DFT results

Compound	Space group	Case	Method	Remark	Result
HfNb2MoC4	No. 12	(010) surface, d_slab = 6.3 Å	r²SCAN	-	E_vac − E_F 3.85 eV
TaIr	I41/amd	-	r²SCAN	-	cell length a 3.896 Å; c lattice constant 8.391 Å; mass density 19.46 g/cm^3; nearest-neighbor distance averaged over all atoms 2.755 Å; shortest interatomic distance 2.755 Å
Ti2VMo5	I4/mmm	neutral Mo-on-V antisite, 32-atom cell	r²SCAN	-	average displacement of first-nearest-neighbor atoms away from the defect site 0.010 Å; largest atomic shift in the host crystal 0.022 Å
InAl2	No. 164	(11-20) surface, d_slab = 6.0 Å	LDA	-	E_vac − E_F 4.27 eV
Ti2PtAl3	No. 194	neutral Ti antisite on the Al site (TiAl), 36-atom cell, μ_i = μ_i(pure element)	BEEF-vdW	doubtful: it includes the strain energy of another functional's geometry	formation energy 0.79 eV
PtAgGa2	No. 26	-	r²SCAN+SOC	doubtful	density of states N(E) averaged over approximately E_F ± 0.4 eV 0.246 states/eV per atom
BaTa2S6	C2/m	-	optB88-vdW	-	electron effective mass m* 0.72 mₑ
Ag2TeCl6	R-3	-	r²SCAN+D3(BJ)	-	hole effective mass (harmonic mean over directions) 1.692 mₑ
Zr3MnAl3Si2	P-62m	(10-10) surface, 22.7 Å film	r²SCAN+rVV10	-	E_vac − E_F 3.69 eV
TaRu2Rh	No. 123	neutral Ta antisite on the Rh site (TaRh), 32-atom cell, μ_i = μ_i(pure element)	BEEF-vdW	doubtful: it includes the strain energy of another functional's geometry	formation energy 1.16 eV
Bi2S3	R-3c	(0001) surface, 9.3 Å film	r²SCAN	-	electron affinity (EA) 3.52 eV
MgCdZn6S8	P-42m	Bi substituting for Zn (site 1 of 3), 1 in 12	mTASK	-	calculated maximum gap around the Fermi energy 2.132 eV; calculated HOMO-LUMO gap 0.000 eV
CsRbAuP	No. 40	-	r²SCAN	-	elastic-constant Debye temperature T_D 113.7 K
ZrAgAl	No. 194	-	GGA-PBEsol	-	atomic volume 18.1 Å³/atom
TaAu5	No. 12	(110) surface, d_slab = 8.3 Å	r²SCAN+D3(BJ)-ATM	-	E_vac − E_F 4.98 eV
Ru3Ni2Al5	No. 10	-	r²SCAN	-	Ni–neighbour distance averaged over the 14 closest atoms 2.707 Å
V4GaC3	No. 194	substitutional S impurity at the C site (S_{C}) (site 1 of 2), 16.7% S-doped	PBEsol+DMFT	-	maximum dynamically screened moment of a d shell in the paramagnetic state 0.237 μ_B; largest instantaneous d-electron local moment 1.798 μ_B
MgHgO2	No. 166	substitutional Ca impurity at the Mg site (CaMg), sublattice concentration 1/13	HSE	-	calculated maximum gap around the Fermi energy 3.343 eV; calculated HOMO-LUMO gap 3.343 eV
Sc3In2Te6	No. 12	(010) surface, d_slab = 12.3 Å	r²SCAN+rVV10+SOC	-	calculated E_g 0.00 eV
ScHf2Si2	No. 127	(100) surface, d_slab = 7.0 Å	TM	-	density of states N(E) averaged over approximately E_F ± 0.2 eV 1.079 states/eV per atom
β-KP2BiSe6	-	neutral vacancy on the Se sublattice (VSe) (site 6 of 6), cell size N_atoms = 40	HSE	-	calculated maximum gap around the Fermi energy 1.937 eV; calculated HOMO-LUMO gap 1.937 eV
K4Ag3AuC8	No. 69	-	GGA-PBEsol	-	mixing energy relative to KAgC2 and KAuC2 in the P42/mmc structure -0.396 meV/atom
Ag3PTe2S2	No. 7	-	HSE	-	atomic volume 27.0 Å³/atom
Ca3Ag2Zn	No. 123	(101) surface, d_slab = 13.8 Å	rev-vdW-DF2	-	E_vac − E_F 3.32 eV
LaH2Cl	-	neutral vacancy on the Cl sublattice (VCl) in a sheet, cell size N_atoms = 72	HSE	-	calculated maximum gap around the Fermi energy 1.892 eV; calculated HOMO-LUMO gap 1.098 eV; total spin magnetic moment of the cell 1 μ_B; maximum site-projected spin moment 0.050 μ_B
Cd5ZnSTe5	Pmm2	neutral Cd vacancy (site 2 of 5), 24-atom cell, from the pure elements	LDA	doubtful: it includes the strain energy of another functional's geometry	formation energy 2.70 eV
CsVF3	No. 221	neutral F self-interstitial (F_{i}), cell size N_atoms = 30	r²SCAN	-	largest atomic shift in the host crystal 1.054 Å
InGaNSb	No. 31	(100) surface, d_slab = 11.5 Å	GGA-PBEsol	-	E_surf 0.30 J m⁻²
Cu3AgZn2Sn2S8	No. 1	-	PET-OMat-S (machine-learned potential)	-	aggregate shear-wave velocity V_S 2.239 km/s; elastic-constant Debye temperature T_D 270.2 K
pyrite-type RuS2	No. 205	substitutional As impurity at the S site (AsS), sublattice concentration 1/16	GGA-PBEsol	-	substitution energy 1.37 eV
Pd2Ge	P31m	Pb substituting for Ge (site 1 of 2), 1 in 9	MACE-MPA-0 (machine-learned potential)	-	substitution energy 1.78 eV
Ba2SrEuPd4Zn4	No. 12	-	MACE-MPA-0 (machine-learned potential)	-	elastic-constant Debye temperature T_D 187.6 K